{"compound": "Mo(100) slab with a single C-for-Mo substitution at 4.6 Å depth", "system": "C does not stay on-site when relaxed", "method": "RPBE on rescaled rev-vdW-DF2 geometries", "remark": "the same calculation in rev-vdW-DF2 missed its lab check on pure metals", "substitution energy (C taken from gaseous CH4 minus 2 H2, Mo returned to solid Mo) [eV]": 3.97}
{"compound": "F in place of one Si atom in the top plane of the Si-terminated ZrSi2(021) surface", "system": "axes c < a < b, F relaxes off the site", "method": "RPBE on rescaled rev-vdW-DF2 geometries", "remark": "the same calculation in rev-vdW-DF2 missed its lab check on pure metals", "substitution energy (F taken from gaseous HF minus ½ H2, Si returned to solid Si) [eV]": -1.37, "segregation energy (from the like site 5.6 Å deep, negative if this site is favored) [eV]": -2.86}
{"compound": "substitutional O at the Ir site 0.3 Å below the Al/Ir-terminated IrAl(110) surface", "system": "O does not stay on-site when relaxed", "method": "BEEF-vdW on rescaled rev-vdW-DF2 geometries", "remark": "the same calculation in rev-vdW-DF2 missed its lab check on pure metals; metastable, as the impurity lies lower away from the site", "substitution energy (O taken from gaseous H2O minus H2, Ir returned to solid Ir) [eV]": 1.44, "segregation energy (from the like site 4.4 Å deep, negative if this site is favored) [eV]": -1.13}
{"compound": "Ge-substituted C54-TiSi₂(111) (Si-terminated, one Si → Ge, site depth 3.1 Å)", "system": "shortest axis a, longest axis c", "method": "rev-vdW-DF2", "remark": "this method missed its lab check on pure metals; the clean surface is partly reconstructed", "substitution energy (Ge taken from solid Ge, Si returned to solid Si) [eV]": 0.29, "segregation energy (from the like site 4.4 Å deep, negative if this site is favored) [eV]": -0.01}
{"compound": "Ti(0001) slab with a single Sb-for-Ti substitution at 4.5 Å depth", "method": "r2SCAN+rVV10 on rescaled rev-vdW-DF2 geometries", "remark": "the same calculation in rev-vdW-DF2 missed its lab check on pure metals; magnetic, but relaxed without spin", "substitution energy (Sb taken from gaseous SbH3 minus 3/2 H2, Ti returned to solid Ti) [eV]": -2.92}
{"compound": "single Sb-for-Rh substitution 3.3 Å deep in Si-terminated RhSi(011) (MnP prototype)", "system": "b < a < c setting", "method": "r2SCAN+rVV10 on rescaled rev-vdW-DF2 geometries", "remark": "the same calculation in rev-vdW-DF2 missed its lab check on pure metals; a whole plane shifted sideways, so it may depend on the slab's size; metastable, as a structure with a displaced host atom lies lower", "substitution energy (Sb taken from gaseous SbH3 minus 3/2 H2, Rh returned to solid Rh) [eV]": 2.26}
{"compound": "substitutional Pd at the Al site 4.9 Å below the Al/Sc-terminated Al₃Sc(111) surface", "method": "rev-vdW-DF2", "remark": "this method missed its lab check on pure metals", "substitution energy (Pd taken from solid Pd, Al returned to solid Al) [eV]": -0.89}
{"compound": "Cu substituting for one Si atom at a depth of 1.9 Å in Si-terminated PtSi(011)", "system": "b < a < c setting", "method": "rev-vdW-DF2", "remark": "this method missed its lab check on pure metals", "substitution energy (Cu taken from solid Cu, Si returned to solid Si) [eV]": 0.96, "segregation energy (from the like site 5.1 Å deep, negative if this site is favored) [eV]": 0.41}
{"compound": "substitutional N at the Ta site 1.3 Å below the Al-terminated Al₃Ta(110) surface", "system": "N does not stay on-site when relaxed", "method": "RPBE on rescaled rev-vdW-DF2 geometries", "remark": "the same calculation in rev-vdW-DF2 missed its lab check on pure metals", "substitution energy (N taken from gaseous NH3 minus 3/2 H2, Ta returned to solid Ta) [eV]": 2.56, "segregation energy (from the like site 4.0 Å deep, negative if this site is favored) [eV]": 0.07}
{"compound": "Rh on Ta's site in amorphous Ni50Ta50", "system": "mean over sites", "method": "RPBE on r2SCAN geometries", "remark": "not checked against measurements; a learned potential made the glass; only 2 sites gave a value", "substitution energy (against bulk Rh and bulk Ta) [eV]": -0.85}
{"compound": "substitutional Sn at the Si site 1.9 Å below the Co/Si-terminated CoSi₂(110) surface", "method": "rev-vdW-DF2", "remark": "this method missed its lab check on pure metals", "substitution energy (Sn taken from solid α-Sn, Si returned to solid Si) [eV]": 1.55, "segregation energy (from the like site 3.8 Å deep, negative if this site is favored) [eV]": -0.07}
{"compound": "substitutional vanadium on an tantalum site in a-Ta₄N₅", "system": "averaged over sites", "method": "PBEsol on r2SCAN geometries", "remark": "not checked against measurements; a learned potential made the glass", "substitution energy (against bulk V and bulk Ta) [eV]": 0.31}